Task: estimate the r2SCAN+rVV10 result for YCu5(10-10) [P6/mmm] on a MoP2(010) [Cmc21] substrate.
Answer: work of separation 2.74 J/m², shortest distance across 2.10 Å and contact potential -1.53 eV

Q: What does r2SCAN+rVV10 give for Pnma Ni2Si(100) on Pnma Sb2S3(101)?
A: The shortest distance across is 2.14 Å and the interface dipole is -0.548 eV.

Task: estimate the r2SCAN+rVV10 with HSE06 band edges result for Ca3PN(110) [Pm-3m] grown on SiO2(10-11) [P3221], coincidence cell 2.
Answer: valence offset (film less substrate) 4.08 eV and conduction offset (film less substrate) -2.17 eV

Task: estimate the DFT (r2SCAN) result for Hf2TiZr2 [Cmcm].
Answer: formation energy 0.05 eV/atom